DFT results

Compound & Space group & Case & Method & Net moment [μB/atom] \\
\hline
manganese disulphide & P$\bar{3}$m1 & ultrathin sheet, 3 ML & rVV10 & 1.0 \\
IrCs$_4$O$_4$ & C2/m & - & WC & 0.3 \\
CoFe$_2$ & P$\bar{3}$m1 & (10$\bar{1}$0)-oriented surface, 10.3 Å slab & DFT (PBEsol) & 2.3 \\
Mn4GeS8 & F-43m & (001) surface, 13.9 Å film & DFT (r2SCAN) & 1.2 \\
PtFe$_2$CrZr$_8$ & C222 & - & DFT (PBEsol) & 0.0 \\
TaWO4 & - & (100) film, about 8 Å thick ({001} on the underlying tetragonal axes), with Ru for the outermost Ta & hybrid DFT (HSE06) & 0.0 \\
IrCo2Ni & P-6m2 & (11-20) surface, 3.9 Å film & r²SCAN+rVV10 & 1.5 \\
ReAgKBr$_3$Cl$_3$ & P1 & - & r²SCANh & 0.3 \\